Computed values

crystal & symmetry & system & theory & remark & result \\
\hline
GdCN$_2$F & Cmcm & - & MS1 & - & hole conductivity effective mass (directional harmonic mean) 0.852 m0; max. atomic spin moment m$_s$ 6.827 Bohr magnetons \\
GeBi$_2$Sb$_2$S$_7$ & P$\bar{3}$m1 & - & r2SCAN+rVV10 & - & mean atomic volume 24.3 A^3/atom \\
SnMgPb$_2$Se$_2$S$_2$ & Pm & on the lattice of Pb2CdSnSe2S2 & PBEsol & - & average nearest-neighbor distance ⟨d$_{NN}$⟩ 2.831 Å; average of the 6 shortest interatomic distances from the Mg site 2.785 Å \\
HgCd$_5$S$_3$Te$_3$ & Cm & - & MACE-MPA-0 (machine-learned potential) & - & formation energy from the elements -0.47 eV atom⁻¹ \\
Ca$_2$Ge$_4$Se$_3$S$_3$ & P2/m & - & PBEsol & - & mean atomic volume 21.8 A^3/atom \\
GaFeInF$_6$ & C2 & spins parallel & r2SCAN & - & max. atomic spin moment m$_s$ 3.465 Bohr magnetons \\
Al$_6$NP$_4$As & P3m1 & - & HSE06 & - & conduction-band effective mass 0.27 m0 \\
auric chloride & P2$_1$/c & +2% biaxial strain in the (001) plane & HSE06@PBE & - & theoretical E$_g$ (direct) 2.593 eV \\
AlAg$_2$PbSe$_4$ & I222 & - & PET-OMat-S (machine-learned potential) & without LO-TO splitting & highest-frequency Γ mode without LO–TO splitting 336 cm-1 \\
TlOsBr$_6$ & R$\bar{3}$m & -0.75% uniaxial strain along [11-20] & HSE06 & - & max. atomic spin moment m$_s$ 2.118 Bohr magnetons \\
In2Al5P6As & R3m & +1.5% biaxial strain in the (11-20) plane, other dimensions held & HSE06 & - & theoretical E$_g$ (direct) 2.505 eV; strain-induced change in total energy 5.951 meV/atom; mean in-plane stress (negative in compression) 2.813 GPa \\
BiAuSr & P4/nmm & - & WC & doubtful: it includes the strain energy of another functional's geometry & formation energy from the elements -0.65 eV atom⁻¹ \\
MgSbTe$_2$I & C2/m & - & HSE06 & - & theoretical E$_g$ (direct) 1.841 eV \\
C$_{10}$H$_{12}$N$_4$O$_5$Te & P1 & - & PBEsol+D3 & doubtful & hole conductivity effective mass (directional harmonic mean) 4.131 m0 \\
ZnAs$_2$Te & R3m & - & LDA & - & hole conductivity effective mass (directional harmonic mean) 0.225 m0 \\
Li2Al2GeO6 & C2/m & - & SevenNet-l3i5 (machine-learned potential) & - & mean atomic volume 9.4 A^3/atom \\